| formula | symmetry | case | lab value | functional | remark | result |
|---|---|---|---|---|---|---|
| TiPtSi (001) | Pnma | 14.7 Å film | - | GGA-PBEsol | - | E_surf 2.57 J/m2 |
| tetragonal strontium hafnate | I4/mcm | - | - | MACE-MPA-0 (machine-learned potential) | - | mean atomic volume 13.9 A^3/atom |
| HfNi₂Si₂ | I4/mmm | - | - | SevenNet-0 (machine-learned potential) | - | mean atomic volume 13.6 A^3/atom |
| In₃Ga₃P₂Sb₄ | Cm | - | - | GGA-PBE | - | average nearest-neighbor distance around P (CN = 4) 2.530 Å |
| BP (boron phosphide) | P6₃/mmc | free-standing 2D crystal, 1 layer | bulk BP (zinc blende, F-43m): band gap = 2.0 eV | HSE | - | calculated Eg 1.36 eV |
| GeSi₂N₄ (010) | P2₁/m | 4.4 Å film | - | PBE+D3(BJ) | doubtful: it includes the strain energy of another functional's geometry | E_surf 2.83 J/m2 |
| 2H-molybdenum disulfide | - | substitutional Fe impurity at the Mo site (Fe_Mo), 1 in 8 | - | HSE | - | net spin magnetization integrated over the cell 2 μ_B; highest spin moment of any atom 3.149 μ_B |
| InSbY3Al3N8 | Pm | - | - | PET-OMat-S+D3(BJ) (machine-learned potential) | - | E_form -1.07 eV/atom |